Simulation summary

Calculations on tetragonal ordered CsCaAs<sub>0.5</sub>Sb<sub>0.5</sub> (P4mm, No. 99) with SevenNet-0 (machine-learned potential) (remark: doubtful: it relaxed to a cell whose proportions differ from the given one's by over 8%) yield an incompressibility of 17 GPa.